First-principles data

Within DFT (PBEsol), Cd2Hg5Se7 (space group R3m) is found to have a volumetric mass density of 7.334 g cm⁻³, an average nearest-neighbour interatomic distance of 2.652 Å, an a of 4.338 Å, a unit-cell edge length c of 74.21 Å and an average distance from the Se site to its 4 nearest neighbors of 2.655 Å.
Within PET-OMat-S (machine-learned potential), Y2TiAlO6 (space group #225) is found to have an average volume per atom of 11.0 Å³/atom.
ZnGeS2 (space group #129) (at 2 GPa) was studied in rVV10, where its average DOS within approximately ±0.2 eV of the Fermi level equals 0.246 states/eV per atom.
Au4In3Sn (space group Pmm2) (-1.2% uniaxial strain along [001]) was studied in r2SCAN+rVV10, where its average volume per atom equals 20.9 Å³/atom.
D022 NbAl3 (space group I4/mmm) (at 3 GPa) was studied in r2SCAN meta-GGA, where its average DOS within approximately ±0.2 eV of the Fermi level equals 0.112 states/eV per atom.
Mn2Co3Pd3 (space group #115) (in the Mn2Co3Ni3 lattice) was studied in DFT (PBE), where its average DOS within approximately ±0.2 eV of the Fermi level equals 1.187 states/eV per atom, its electron spin polarization in an energy window around EF equals 26.79 % and its largest on-site spin moment equals 3.132 Bohr magnetons.
AlIn3O6 (space group #146) (+0.8% (0001) biaxial strain) was studied in DFT (PBE), where its perpendicular strain ε⊥ along the (0001) normal equals -0.675 %.
Mg2Bi2O7 (space group C2/m) was studied in LAK (remark: doubtful), where its mh* (harmonic average over directions) equals 1.508 m0.